First-principles data

r2SCAN run on MoSi2 (I4/mmm, tetragonal), freestanding 0.59 nm (101) film, 6-atomic-layer slab, Si-terminated on both sides, unrelaxed spacing of 0.99 Å to the subsurface Mo layer, ordered N adlayer of 7.4 atoms/nm² on the top surface (remark: partly reconstructed from the ideal cut; magnetic here, unlike the bulk, perhaps spuriously) finished: optimized spacing between layers 1 and 2, counted from the top surface = 1.257 Å, optimized spacing between layers 2 and 3, counted from the top surface = 1.142 Å, optimized spacing between layers 3 and 4, counted from the top surface = 0.759 Å
r2SCAN run on TiSi2 (Fddd, orthorhombic), freestanding 0.87 nm (111) film, a < b < c setting, 14 atomic layers, Si-terminated on both faces with the cut 0.28 Å above the next Si layer, ordered O adlayer of 4.4 atoms/nm² on the top face (remark: partly reconstructed from the ideal cut) finished: optimized spacing between layers 1 and 2, counted from the top surface = 0.106 Å, optimized spacing between layers 2 and 3, counted from the top surface = 1.044 Å, optimized spacing between layers 3 and 4, counted from the top surface = 0.323 Å
r2SCAN run on TaAs (I4_1md, tetragonal), freestanding 4.1 nm (001) film, 28 atomic planes, top and bottom surfaces differ, upper one terminated by Ta (remark: the relaxation wasn't fully converged; magnetic here, unlike the bulk, perhaps spuriously) finished: optimized spacing between layers 1 and 2, counted from the top surface = 0.730 Å, optimized spacing between layers 2 and 3, counted from the top surface = 2.004 Å, optimized spacing between layers 3 and 4, counted from the top surface = 0.976 Å
r2SCAN run on MoP (P-6m2), free-standing 1.13 nm thick (11-20) film, 7 atomic layers, with 5.6 O atoms/nm² adsorbed in an ordered layer on the top face (remark: magnetic here, unlike the bulk, perhaps spuriously) finished: optimized spacing between layers 1 and 2, counted from the top surface = 1.685 Å, optimized spacing between layers 2 and 3, counted from the top surface = 1.608 Å, optimized spacing between layers 3 and 4, counted from the top surface = 1.620 Å
r2SCAN run on Ru2Al3 (I4/mmm), free-standing 0.44 nm thick (110) film, 2 atomic layers (remark: magnetic here, unlike the bulk, perhaps spuriously) finished: optimized spacing between layers 1 and 2, counted from the top surface = 2.148 Å
r2SCAN run on CoSi (P2_13, cubic), freestanding 0.62 nm (110) film, 12 layers, Si on both surfaces, cut plane 0.58 Å above the next Co/Si layer, 3.7 O per nm² as an ordered adlayer on the top surface (remark: magnetic here, unlike the bulk, perhaps spuriously) finished: optimized spacing between layers 1 and 2, counted from the top surface = 0.576 Å, optimized spacing between layers 2 and 3, counted from the top surface = 0.639 Å, optimized spacing between layers 3 and 4, counted from the top surface = 0.243 Å
r2SCAN run on CuAl2 (I4/mcm), free-standing 3.11 nm thick (110) film, 29 atomic layers, both faces Al-terminated and cut 1.35 Å above the next Al layer, with 4.9 H atoms/nm² adsorbed in an ordered layer on the top face finished: optimized spacing between layers 1 and 2, counted from the top surface = 1.403 Å, optimized spacing between layers 2 and 3, counted from the top surface = 0.691 Å, optimized spacing between layers 3 and 4, counted from the top surface = 0.813 Å